First-principles data

crystal & symmetry & system & method & remark & result & experimental value \\
\hline
CuNbO3 & C2/m & (110) surface & r²SCAN+U & - & IP 6.85 eV & - \\
Pd$_2$Ti$_3$ & P4/mmm, tetragonal & - & DFT (r2SCAN) & - & bulk modulus B 152 GPa & - \\
CdAg$_2$GeTe$_4$ & I$\bar{4}$, tetragonal & - & hybrid DFT (HSE06) & - & calculated E$_g$ (direct) 0.79 eV & - \\
Zn$_2$HgSe$_3$ & Cc, monoclinic & - & DFT (r2SCAN) & - & bulk modulus B 60 GPa & - \\
Al$_2$Ag$_4$Y & I4/mmm, tetragonal & - & DFT (r2SCAN) & - & Drude plasma frequency calculated with r2SCAN 4.91 eV; ρ(300 K) for 8 nm × 8 nm wire from r2SCAN 35.8 μΩ·cm; ρ$_{ph}$(77 K) from Ziman's formula with r2SCAN 3.45 μΩ·cm; r2SCAN Drude scattering time τ at 300 K 10.4 fs; phonon-limited temperature coefficient of resistivity α (300 K) 0.356 % per K; r2SCAN electrical resistivity anisotropy ratio (max/min) 1.11 & - \\
BiY$_4$Te$_3$ & I4/mmm, tetragonal & - & r²SCAN+D4 & - & theoretical density 6.65 g/cc; E$_{hull}$ (compound itself excluded from the hull) 18 meV/atom; Fermi-level density of states 0.52 per eV per atom & - \\
L12 Ni$_3$Mn & - & (111) facet & DFT (r2SCAN) & - & work function 4.67 eV & - \\
Zn$_2$SrO$_3$ & P2$_1$2$_1$2$_1$, orthorhombic & - & DFT (r2SCAN) & - & atomic volume 15.3 A^3/atom & - \\
Mg3NiO4 & Pm-3m & - & r²SCAN+U & - & r2SCAN+U full-QHA orientation-averaged linear expansion coefficient α$_L$(300 K) 10.8 ×10⁻⁶ K⁻¹; proportion of the positive part of the thermal expansion coefficient α at 300 K cancelled by phonons with Grüneisen parameter γ < 0, from r2SCAN with a Hubbard U correction 0.00 % & - \\
ZnCN2 & I-42d & - & MPB, on r²SCAN with the gap of HSE06 & - & minimum waveguide pitch (two guides, λ = 1310 nm) 2005 nm & - \\
chalcopyrite MgSiP$_2$ & I$\bar{4}$2d, tetragonal & - & strained cells' stresses (r²SCAN) & - & longitudinal elastic modulus (AMSET input) 131 GPa & - \\
Zr$_3$Ce$_5$O$_{16}$ & C222, orthorhombic & - & HSE06, with a core hole & - & maximum O 1s XPS binding-energy difference ΔBE between sites (HSE06) 0.18 eV & - \\
SmNaS$_2$ & R$\bar{3}$m, rhombohedral & - & HSEsol & 4f levels left out & calculated E$_g$ (direct) 3.75 eV; calculated band gap including spin-orbit coupling 2.93 eV & - \\
cubic Laves phase Be$_2$Nb & - & - & r²SCAN+rVV10 & - & formation energy from the elements -0.21 eV per atom & formation enthalpy = -14.6 kcal/mol, or -0.211 eV/atom (298 K) \\
SnPtSe & P2$_1$3, cubic & - & r²SCAN's bands fitted to HSE06's (with spin-orbit coupling) & - & HSE06+SOC band gap of the bands used 0.77 eV & - \\
ZnNb$_3$C & Cmcm, orthorhombic & - & phonons alone in r²SCAN, at 300 K & - & electron MFP at 300 K (r²SCAN, incl. SOC correction if any) 2.6 nm; phonon-limited electrical resistivity at 300 K (r2SCAN, including any spin-orbit correction) 63.89 μΩ·cm & - \\
Mn$_2$O$_4$B & P2$_1$/c, monoclinic & - & r²SCAN+U, with HSE06's ε∞ & - & frequency of the highest optical mode at the Γ point (LO–TO splitting included) 1406 1/cm; static birefringence Δn(0) 0.218 & - \\
Rb$_2$GeP$_2$ & Ibam, orthorhombic & (010) facet & r²SCAN+rVV10 & - & surface energy 0.26 J/m² & - \\
chalcopyrite CdSnAs2 & I-42d & temperature: 300 & hybrid DFT (HSE06) & - & 4ph share of the total scattering rate of heat-carrying phonons at 300 K (HSE06 phonon BTE) 17.6 %; phonon mean-free-path at a normalised accumulated thermal conductivity of 0.5 at 300 K (Peierls–Boltzmann equation, HSE06) 268.7 nm & - \\
AlMoZr & Amm2, orthorhombic & - & r²SCAN, from the Fermi surface & - & direction-averaged plasma frequency 2.30 eV & - \\
Be$_2$CaSe$_3$ & Cc, monoclinic & - & r²SCAN, harmonic & - & lowest zone-center optical phonon frequency from r2SCAN (imaginary modes shown as negative) 52 1/cm; highest optical phonon frequency at the Gamma point calculated with r2SCAN without LO/TO splitting 545 1/cm; lowest phonon frequency at cell-doubling wave vectors from r2SCAN (negative values denote imaginary modes) -7 1/cm; maximum phonon wavenumber at the r2SCAN level 564 1/cm & - \\
As$_2$TeSe$_2$ & R3m, rhombohedral & - & r²SCAN+rVV10 & - & bulk modulus B 39 GPa & - \\
ZnBa$_3$O$_4$ & R$\bar{3}$c, rhombohedral & - & r²SCANh & without LO-TO splitting & highest optical phonon frequency at Γ 588 1/cm & - \\
MgCu$_2$SiSe$_4$ & I$\bar{4}$2m, tetragonal & (105) facet & DFT (r2SCAN) & - & surface energy 0.44 J/m² & - \\
Mg$_2$BiO$_4$ & C2/m, monoclinic & - & hybrid DFT (HSE06) & - & calculated electronic band gap 0.53 eV & - \\
Ac3Fe2O9 & P-3m1 & - & r²SCAN+U & - & theoretical density 8.64 g/cc; E$_{hull}$ (compound itself excluded from the hull) 53 meV/atom; Fermi-level density of states 0.21 per eV per atom & - \\
Sc3Se2S2 & C2/m & - & G₀W₀@r²SCAN & - & excited-electron lifetime at 2 eV from one-shot GW 1.9 fs; electron IMFP at 2 eV (G0W0) 0.3 nm; electron IMFP at 5 eV (G0W0) 0.9 nm; hot-hole lifetime at 2 eV (G0W0) 19.7 fs; inelastic mean free path (IMFP) of 2 eV holes from G₀W₀ 5.5 nm & - \\
MgCu$_2$GeTe$_4$ & I$\bar{4}$2m, tetragonal & - & derived from AMSET without the carriers' screening of phonons (r²SCAN's bands fitted to HSE06's, with spin-orbit coupling), and from the phonons' Boltzmann equation (r²SCAN+rVV10) & - & ZT_max (p-type, T = 600 K, κ$_{ph}$ scaled from 300 K) 0.568 & - \\
BaCu(AsO4)F & P212121 & temperature: 100 & Boltzmann equation in r²SCAN+U & - & average frequency-normalised phonon broadening at 100 K from r2SCAN+U Boltzmann transport calculations 1.10 %; κ$_C$/(κ$_P$ + κ$_C$) at T = 100 K (r2SCAN+U phonon BTE) 3.82 % & - \\
TaGdB$_4$ & Pbam, orthorhombic & (010) facet & DFT (r2SCAN) & - & work function 4.23 eV & - \\
ZnLaGe$_2$ & P2$_1$/m, monoclinic & (010) facet & DFT (r2SCAN) & - & surface energy 0.61 J/m² & - \\
Cu5ZnGa4 & P4/mmm & - & DFT (r2SCAN) & - & formation energy from the elements -0.02 eV per atom & - \\